compound	case	functional	remark	q(Ir) (Hirshfeld, product) [e]
gas-phase oxidative addition of CH3CH2I to the Ir amidinate Ir(Me-amd)(CO)2 to give Ir(Me-amd)(C2H5)I(CO)2	Me-amd: N,N'-dimethylacetamidinate	ωB97X-D3(BJ)	the path may end in a higher isomer of the product	0.24